BiN2F5 (space group Immm)
functional: DFT (LDA)
remark: doubtful: it includes the strain energy of another functional's geometry
formation energy: -1.5 eV per atom

orthorhombic ScCuHfSe4 (space group Imma, orthorhombic)
functional: DFT (PBEsol)
formation energy: -1.2 eV per atom

TaCo (space group Immm)
functional: PET-OMat-S (machine-learned potential)
formation energy: -0.2 eV per atom

tetragonal Zn2N (space group P42/mnm, tetragonal)
functional: DFT (PBEsol)
formation energy: 0.3 eV per atom

tetragonal AuAlSnSe4 (space group I-4, tetragonal)
functional: DFT (PBEsol)
formation energy: -0.4 eV per atom

Mg2PbSnS4 (space group P2/m)
functional: TPSS
remark: doubtful: it includes the strain energy of another functional's geometry
formation energy: -1.0 eV per atom

K4ThO4 (space group C2/m)
functional: DFT (PBEsol)
formation energy: -2.1 eV per atom

triclinic In2Ga2B4AsP7 (space group P1, triclinic), P1 order with 26% unlike pairs
functional: PET-OMat-S (machine-learned potential)
remark: doubtful: a label or description may not fit the structure that was computed
formation energy: -0.1 eV per atom

tetragonal UAu2B2C (space group I4/mmm, tetragonal)
functional: DFT (PBEsol)
formation energy: 0.1 eV per atom

tetragonal Hf5RhIr4 (space group P4/mmm, tetragonal)
functional: r²SCAN-L
remark: doubtful: it includes the strain energy of another functional's geometry
formation energy: -0.9 eV per atom

monoclinic Sn3Ge7Si2 (space group Cm, monoclinic)
functional: PET-OMAD-S (machine-learned potential)
formation energy: 0.1 eV per atom

tetragonal Cd3NbAu4 (space group P4/mmm, tetragonal)
functional: DFT (LDA)
remark: doubtful: it includes the strain energy of another functional's geometry
formation energy: -0.2 eV per atom

rhombohedral Na2BrI (space group R-3m, rhombohedral)
functional: DFT (PBEsol)
formation energy: -1.5 eV per atom

Pd3Cu2 (space group R-3m)
functional: hybrid DFT (HSE06)
formation energy: -0.1 eV per atom

tetragonal Y2PdCu3Ga4 (space group P-4m2, tetragonal)
functional: DFT (r2SCAN)
formation energy: -0.6 eV per atom

triclinic C6H10Cl4N4Sn (space group P-1, triclinic)
functional: DFT (LDA)
remark: doubtful: it includes the strain energy of another functional's geometry
formation energy: -0.4 eV per atom